Calculated properties

Task: estimate the r2SCAN+rVV10 result for the reaction Si(SiH3)4(g) → Si(SiH3)3* + SiH3* (dissociative adsorption; Si(SiH3)3 goes to the Si adatom and SiH3 to the Si rest atom) at an adatom and the nearest rest atom (bare Si and bare Si) on clean Si(111)-(2×2) adatom reconstruction (surface supercell of 1.54 nm²).
Answer: difference in zero-point energy between the transition state and the adsorbed state -0.01 eV, ΔZPE of the transition state relative to the separated reactants -0.01 eV, zero-point energy correction to the adsorption energy before reaction 0.00 eV and ZPE contribution to the overall reaction energy, from the separated reactants to the product 0.04 eV

Task: estimate the rev-vdW-DF2 result for the band of the Hf-O stretch of O bonded to Hf and Mo (mixed with the antisymmetric Hf-O stretch of O bonded to three Hf and Mo; Mo-O stretch of O bonded to three Hf and Mo; one mode per cell) at the reacting site before the step O-MoO2Cl* + H2O → O-MoO2(OH)* + HCl (earlier: MoO2Cl2 binds at O-H and loses Cl as HCl) on hydroxylated monoclinic HfO2(-111), with 2.3 terminal OH and 2.3 bridging OH per nm² (1.3 nm² cell) (remark: not checked against measurements; less sure, as it couples to atoms that were held).
Answer: IR intensity per cell with the field normal to the surface 15 km/mol

Task: estimate the r2SCAN+rVV10//rev-vdW-DF2 result for the reaction AlH2(N(CH3)3)* → AlH2* + N(CH3)3* on Al/Cu-terminated θ-CuAl2(101) (remark: the same calculation in rev-vdW-DF2 missed its lab check).
Answer: activation energy from the adsorbed reactant 0.87 eV

Task: estimate the r2SCAN+rVV10 result for In_5 cluster on monolayer MoTe2 (lowest-energy 3D or upright configuration).
Answer: smallest In-In separation within the cluster 2.86 Å, shortest distance to a surface Te atom 3.04 Å, net atomic charge summed over the cluster, Bader method 0.50 e, Σm_Hirshfeld over the cluster atoms (spin only) 0.4 Bohr magnetons and E_adh (vs. isolated cluster at its as-adsorbed geometry, positive if bound) 1.98 eV

Q: What does r2SCAN on HSE06 geometries give for an O monovacancy neighboring a H interstitial (V_O–H_i) in zircon-type ZrSiO4 (charge -2, spin 1/2, about C1 symmetry, nucleus: Si with 4 O at 1.59 to 1.64 Å, 3.23 Å from the atom with the most spin)?
A: The Voronoi atomic spin population ρ is 0.004 electrons.

Q: What does DFT (r2SCAN) give for a Co interstitial (Co_i) in rhombohedral barium metatitanate in R3m, no. 160 (remark: a lower state may be missing; this charge state isn't settled)?
A: The local magnetic moment on the Co atom in charge state +4, within its PAW sphere is 1.93 Bohr magnetons, the local magnetic moment on the Co atom in charge state +3, within its PAW sphere is 1.57 Bohr magnetons and the local magnetic moment on the Co atom in charge state +2, within its PAW sphere is 0.96 Bohr magnetons.

Q: What does DFT (r2SCAN) give for an Al substitutional on Zn neighboring a N substitutional on Se (Al_Zn–N_Se) in zinc-blende ZnSe (charge 0, C3v symmetry, local vibrational mode: the 3rd highest of 4)?
A: The harmonic wavenumber is 330 cm^-1, the vibrational wavenumber in the harmonic approximation using a cell with 64 sites and a single k point is 332 cm^-1 and the ν̃_harm (¹⁴N → ¹⁵N at the defect's N) is 328 cm^-1.

Q: What does DFT (r2SCAN) give for an In atom (bonded to 4 O; to 6 O without the defect; 2.66 Å from the defect) at an O vacancy with two H 4.3 Å away (charge 0; as two H on metals; the missing O was bonded to 4 In; the metals nearest to the vacant site are In at 2.2 Å, In at 2.7 Å, In at 2.7 Å, In at 2.9 Å and Zn at 3.0 Å) in amorphous In-Zn oxide (In:Zn = 1:2) (remark: not checked against measurements; a learned potential made the glass; includes a lasting rearrangement of the glass; with the core hole its sign may differ)?
A: The In 1s binding energy shift in the initial-state approximation, relative to the In mean in the pristine film is 0.35 eV and the initial-state indium 1s core-electron binding energy minus that of the same atom without the defect is 0.32 eV.

Q: What does DFT (r2SCAN) give for an O atom (bonded to 4 In; to 3 In without the defect; 3.88 Å from the defect) at an O vacancy (charge +2; the missing O was bonded to 3 In and 1 Zn; nearest metals Zn at 2.1 Å, In at 2.4 Å, In at 2.5 Å, In at 3.0 Å and Zn at 3.7 Å) in amorphous In-Zn-O with In:Zn = 2:1 (remark: such values missed their lab check; a learned potential made the glass; includes a lasting rearrangement of the glass; the sign means little, as η is near 1)?
A: The NQCC C_Q for ¹⁷O is 1.78 MHz and the electric field gradient asymmetry parameter is 0.91.

Task: estimate the DD-PBE0 on HSE06 geometries result for a Mo substitutional on In (Mo_In) in c-diindium trioxide (charge +1, spin 1, on the In site with 6 O at a mean 2.19 Å, about C2 symmetry, nucleus: In with 6 O at 2.13 to 2.28 Å, 3.85 Å from the atom with the most spin, mean of 2 alike) (remark: rough, as it's sensitive to the k-mesh; the isotropic part lacks core polarization).
Answer: A_iso(¹¹⁵In) 22.0 MHz and axial hyperfine parameter b for indium-115 (with A∥ = a + 2b) 0.97 MHz

Q: What does LAK on r2SCAN geometries give for an In atom (bonded to 6 O at 2.13 to 2.40 Å) in amorphous In-Ga-Zn oxide (In:Ga:Zn = 3:2:1) (defect-free, quenched sample 7) (remark: such values missed their lab check, which had only other elements; a learned potential made the glass)?
A: The C_Q (e²qQ/h) of ¹¹⁵In is 118 MHz.

Q: What does hybrid DFT (HSE06) give for a N substitutional on O neighboring a W substitutional on Hf (N_O–W_Hf) in hafnium zirconate in Pc, no. 7 (polar orthorhombic phase, Hf and Zr in alternate (001) planes, charge -1, spin 1, on the O site with 2 Hf and 2 Zr at a mean 2.19 Å, about C1 symmetry, nucleus: Hf with 7 O at 2.05 to 2.27 Å, 3.53 Å from the atom with the most spin) (remark: hardly checked against measurements for such a metal; the isotropic part lacks core polarization)?
A: The ¹⁷⁷Hf A-tensor eigenvalue of smallest magnitude is 4.39 MHz, the intermediate-magnitude principal value of the ¹⁷⁷Hf hyperfine tensor is 4.54 MHz and the ¹⁷⁷Hf A-tensor eigenvalue of largest magnitude is 5.36 MHz.

Task: estimate the rev-vdW-DF2 result for Nb_Mo in MoSi2(110) (tetragonal, Mo/Si termination, site depth 4.6 Å).
Answer: Nb z-coordinate relative to the top atoms of the clean slab (positive towards vacuum) -4.54 Å, Nb displacement from the ideal lattice site 0.02 Å, nearest Nb–Si separation 2.63 Å, Nb Bader charge 0.70 e and max. host atom displacement 0.05 Å

Task: estimate the ωB97M-V//r2SCAN+rVV10 result for the reaction Zr* + F* + HBr(g) → ZrBr* + HF(g) at a top Zr atom (originally bonded to 6 F) on amorphous ZrF4 model (cell area 1.39 nm²) (remark: not checked against measurements; one site of one small amorphous model).
Answer: energy change on ligand uptake 0.28 eV

Q: What does HSE06-D3(BJ)//r2SCAN+rVV10 give for the reaction La-O-H* + SiH(NMe2)3 → La-O-SiH(NMe2)2* + HNMe2 (next cycle's ligand exchange; following O-H* + LaCp3 → O-La(C5H5)2* + CpH and then O-La(C5H5)2* + H2O → O-La(C5H5)(OH)* + CpH and then O-La(C5H5)(OH)* + H2O → O-La(OH)2* + CpH; the grafted La is bonded to two O and two OH of the surface) on α-cristobalite SiO2(101) with 4.9 single silanols per nm² (1.63 nm² cell) (remark: not checked against measurements; the by-product is still bonded; the reference surface relaxed to a lower form; the starting fragment isn't quite the equation's)?
A: The energy change on going from infinitely separated reactants to surface-bound products, before any desorb is -1.54 eV and the desorption energy E_des of the gaseous product is 0.58 eV.

Task: estimate the RPBE//rev-vdW-DF2 result for the overall reaction Ni(CH2CHCH2)2(g) + 12 O3(g) → Ni(s) + 6 CO2(g) + 5 H2(g) + 12 O2(g) (remark: this method missed its lab check, putting depositions too far uphill).
Answer: electronic contribution to the reaction energy -41.74 eV, free energy of reaction, ΔG_r, at 200 °C and a partial pressure of 1 bar for each gas -48.58 eV, free energy of reaction, ΔG_r, at 300 °C and a partial pressure of 1 bar for each gas -49.88 eV and free energy of reaction, ΔG_r, at 400 °C and a partial pressure of 1 bar for each gas -51.17 eV

Q: What does B3LYP-D4/C-PCM give for the oxidation of Si(SiH3)3-SiH3 (a cluster analogue of silicon) at its Si-Si linkage by H2O2 plus HCl in aqueous media (3 more explicit waters, c(etchant) = 1 mol/L, etchant preassembled, oxidation in one step) (remark: this method missed its lab check)?
A: The G(top) − G(bottom) at 25 °C for the two points that set the ωB97M-V barrier is 124.8 kJ mol⁻¹.

Q: What does LAK on r2SCAN geometries give for a Zn atom (bonded to 5 O; to 4 O without the defect; 2.69 Å from the defect) at interstitial H (charge -1; as a hydroxyl; nearest metals Zn at 2.4 Å, Ga at 2.5 Å, In at 2.6 Å, Zn at 2.7 Å and Zn at 2.7 Å) in amorphous In-Ga-Zn oxide (In:Ga:Zn = 1:4:1) (remark: such values missed their lab check; a learned potential made the glass; it may ionize in a larger cell; metals trap two of the electrons, and in HSE06 such forms are almost never as stable as charge +1)?
A: The ⁶⁷Zn quadrupolar coupling constant C_Q is -8.6 MHz.

Q: What does DFT (r2SCAN) give for an O atom (bonded to 2 In and 1 Ga; 3.02 Å from the defect) at interstitial H (charge -1; as H on metal; nearest metals Zn at 1.7 Å, In at 1.9 Å, In at 3.1 Å, Zn at 3.2 Å and In at 3.2 Å) in amorphous oxide with a metal composition of In:Ga:Zn = 4:1:1 (remark: such values missed their lab check; a learned potential made the glass; usually not the lowest form at this charge)?
A: The NQCC C_Q for ¹⁷O is 5.50 MHz and the electric field gradient asymmetry parameter is 0.54.

Task: estimate the r2SCAN+rVV10 result for Mg-Zr co-doped h-BN-like Al0.75Sc0.25N (8.33% Mg, 8.33% Zr of cation sites), constrained to be planar (fully relaxed, single Al28Sc12Zr4Mg4N48 SQS).
Answer: crystal volume per cation-sublattice site 22.43 Å3 and c/a ratio 1.254

Q: What does DFT (r2SCAN) give for an added carbon atom in amorphous MoN (one periodic cell, energetically preferred site, d(Mo) = 2.06, 2.12, 2.16, 2.18, 2.22, 2.31 Å) (remark: a most stable site has a host atom moved to another place, and a lower one may have been missed; a learned potential made the glass)?
A: The C Bader charge is -1.41 e, the estimated partial volume per C atom is 1.8 Å3 and the greatest distance moved by a host atom (one of the nitrogen atoms) is 2.25 Å.

Task: estimate the r2SCAN+rVV10 result for a bilayer of α-In2Se3-type In2Te3 (fourfold side up) on α-In2Se3-type In2Te3 (fourfold side down) in AbBcA AcBbA stacking (stacking order: bottom → top, anions: uppercase) (remark: not checked against measurements; a layer's own planes slip at some shifts, so it may keep its form only by symmetry).
Answer: stacking energy with respect to AbBcA BaCcB 121.32 meV per unit cell and van der Waals gap (distance between facing atomic planes) 4.202 Å

Task: estimate the ωB97M-V on a saddle from the learned potential OrbMol-v2 result for the gas-phase oxidative addition Ir(C2H4)Cp + Cl2 → Ir(C2H4)CpCl2 (remark: not checked against measurements; DFT didn't confirm this saddle).
Answer: singlet TS electronic energy with respect to the isolated reactants -124.1 kJ mol⁻¹

Task: estimate the r2SCAN with semicore states result for an O atom (bonded to 1 In and 2 Ga at 1.82 to 2.07 Å) in amorphous In-Ga-O with In:Ga = 1:2 (defect-free quenched configuration #8) (remark: such values missed their lab check; a learned potential made the glass).
Answer: NQCC C_Q for ¹⁷O 5.56 MHz

Q: What does PBEsol ΔSCF on HSE06 geometries give for an O atom (bonded to 2 Ga at 1.88 to 1.94 Å and 1 Zn at 1.93 Å; 2.9 Å from the defect's centre; 3.5 Å into the amorphous InGaZnO4 from the interface) at an O vacancy with added 2 Cl (charge 0; 1.9 Å into the amorphous InGaZnO4 from the interface) in a stack of model 2 of an amorphous SiO2 film on amorphous InGaZnO4 (remark: atoms' shifts narrowly missed their lab check; one small model of the interface; includes a wider rearrangement of the stack)?
A: The ΔE_B(O 1s) relative to the same atom in the defect-free system is -0.38 eV, the initial-state part of the defect-induced O 1s BE shift (same atom, with vs. without the defect) is -0.55 eV and the final-state (screening) contribution to the O 1s binding energy shift relative to the same atom in the defect-free structure is 0.17 eV.

Q: What does harmonic transition-state theory on optB88-vdW//rev-vdW-DF2 give for the cleavage reaction N2H4(a) → 2 NH2(a) on the (CH3)3CN-covered Mo(110) facet (2.9 (CH3)3CN per square nanometre) (A = 1.75 nm²) (remark: the same calculation in rev-vdW-DF2 missed its lab check on clean surfaces' barriers)?
A: The base-10 logarithm of the forward reaction rate constant in s⁻¹ at 200 °C is 10.7, the base-10 logarithm of the forward reaction rate constant in s⁻¹ at 300 °C is 11.1, the base-10 logarithm of the forward reaction rate constant in s⁻¹ at 400 °C is 11.5 and the base-10 logarithm of the per-site reverse rate constant in s⁻¹ at 300 °C and unit coverages is -15.4.

Task: estimate the PBEsol (partly with r2SCAN force constants) + T-matrix result for a Zn interstitial (Zn_i) in beta-gallium sesquioxide (q = +2) (remark: not checked against measurements; the defect's scattering is probably a little low; a charged defect's resonance can depend on the cell's size).
Answer: lowest frequency of resonant phonon scattering, identified from phase shifts, sharp or broad 2.4 THz

Q: What does TASK on r2SCAN geometries give for In2O3 (Ia-3) with Te on 3.12% of the In sites (9.5×10²⁰ cm⁻³) (periodic array of neutral dopants, site beside 6 O, at the undoped r2SCAN lattice, site symmetry 3, no spin-orbit coupling) (remark: the same calculation in HSE06 missed its lab check; another form is close in energy, and other methods may prefer it)?
A: The theoretical bandgap shift of the undoped host with the same number of added electrons and a uniform compensating background is -0.053 eV, the absorption-edge blueshift for the pristine host with as many added electrons and a uniform compensating background is 1.084 eV, the m*_opt (undoped host + jellium, same electron concentration) is 0.395 mₑ and the intraband plasma frequency of the pure host at equal electron doping with a homogeneous neutralizing background is 1.83 eV.

Task: estimate the binary-encounter-Bethe (BEB) theory on G0W0 levels//ωB97X-D3(BJ) result for gaseous GeCl(NH2)2 (name: diamidochlorogermanium) (remark: not checked against measurements).
Answer: total electron impact ionisation cross-section at 70 eV 12.7 Å², total electron impact ionisation cross-section at 100 eV 12.2 Å², total electron impact ionisation cross-section at 200 eV 9.43 Å², total electron impact ionisation cross-section at 500 eV 5.43 Å² and total electron impact ionisation cross-section at 1000 eV 3.26 Å²

Q: What does PBEsol on rescaled r2SCAN geometries give for an added argon atom in amorphous Ti35Al15N50 (averaged over supercells, no ZPE correction) (remark: not checked against measurements; a site's energy may be too low, if the glass itself settled; a cell of the glass isn't fully settled; the settled glass's own saddles weren't calculated, which makes the barrier unsure; a most stable site has a host atom moved to another place, and a lower one may have been missed; an unconverged hop may be higher; the glass itself settled at a site, which makes this unsure; for H in metallic glasses such barriers are mostly above the measured ones; a learned potential made the glass)?
A: The diffusion energy barrier is 4.87 eV.

Task: estimate the hybrid DFT (HSE06) result for a Ga vacancy near the interface of pseudomorphic Al0.25Ga0.75N on GaN(0001) (1.6 Å into the GaN from interface 2, the N face, (000-1), of GaN against Al0.25Ga0.75N, at a site bonded to 4 N) (remark: one site in one model; the defect moves or rebonds away from this site).
Answer: net spin polarization N↑ − N↓ in charge state +2 1 Bohr magnetons, shortest N···N separation across the vacancy, charge state +2 1.42 Å and largest atomic Hirshfeld spin population, on N, charge state +2 0.42 Bohr magnetons

Q: What does RPBE give for Nb at the Rh(111)/TiN(111) coincidence interface with Ti-terminated TiN (interfacial solute density of one atom per 1.00 nm², 16:13 surface cells in coincidence at 13.9°, TiN side strained by -0.4% and -0.4%) (remark: the same calculation in r2SCAN missed its lab check; an idealized interface, with no sites tried inside the TiN; the conductor would break within itself first)?
A: The Rice-Wang change in work of separation per solute atom, solute on the TiN fracture surface (negative if embrittling) is 3.22 eV.